Computed values

r2SCAN+rVV10 gives the band of the antisymmetric Si-C stretch of CH3 bonded to Si (mixed with the rock of CH3 bonded to Si; 2 modes per cell) at the reacting site after the step O-H* + SiMe3(NMe2) → O-SiMe3* + HNMe2 on hydroxylated hexagonal La2O3(0001), with 10.0 OH per nm² (1.2 nm² cell) (remark: one of several forms of this termination; the product may have lower forms) a mean internuclear distance r of the bonds taking part in the stretch of 1.878 Å, a bond-projected interatomic force constant in Cartesian coordinates of 14.0 eV/Å² and a contribution of the assigned motion to the band of 61 %.

r²SCAN predicts that an O atom (bonded to 1 In and 2 Ga; 3.12 Å from the defect) at interstitial H (charge -1; as H on metal; nearest metals Ga at 1.6 Å, In at 2.1 Å, Ga at 2.8 Å, Ga at 2.8 Å and Ga at 2.8 Å) in a-In-Ga-O (cation ratio In:Ga = 1:2) (remark: not checked against measurements; a learned potential made the glass; usually not the lowest form at this charge; without the cell's charged background, about 0.2 eV higher per unit of positive charge; with the core hole its sign may differ) has a ΔEB(O 1s, initial state) with respect to the pristine-film O average of -0.46 eV and an O 1s binding energy shift in the initial-state approximation, relative to the same atom without the defect of 0.04 eV.